Simulation summary

Q: What does PET-OMat-S (machine-learned potential) give for tetragonal Sr5CaHg4 intermetallic in P4/mmm?
A: The G_VRH is 14.11 GPa, the polycrystalline Young's modulus (Hill) is 34.87 GPa, the elastic constant C11 is 45.02 GPa, the elastic constant C12 is 12.51 GPa, the elastic constant C13 is 12.82 GPa and the elastic constant C33 is 33.54 GPa.

Task: estimate the DFT (PBEsol) result for tetragonal MnCr3Ga4 intermetallic in P4/mmm.
Answer: average volume per atom 13.1 Å³/atom

Task: estimate the DFT (PBEsol) result for L10 AuCu in P4/mmm (-4.5% biaxial strain in the (100) plane) (remark: doubtful).
Answer: E_strained − E_unstrained 18.59 meV/atom

Q: What does DFT (PBEsol) give for stannite-type CuMn2InSe4 in I-42m (-0.5% uniaxial strain along [110])?
A: The average volume per atom is 23.4 Å³/atom.

Q: What does HSE06 hybrid DFT give for cubic ScNi2Cd intermetallic in Fm-3m?
A: The average volume per atom is 15.1 Å³/atom.

Task: estimate the TM result for monoclinic chromium rhodium selenide CrRh2Se4 in C2/m (uud state).
Answer: largest local spin magnetic moment μ_spin 2.827 μB

Task: estimate the DFT-LDA result for trigonal ZnCdSi2O6 in P3m1 (remark: doubtful: it includes the strain energy of another functional's geometry).
Answer: formation energy per atom -1.92 eV per atom

Task: estimate the DFT (PBEsol) result for orthorhombic AlGa2Sb2As in C222_1.
Answer: electron effective mass m* 0.03 mₑ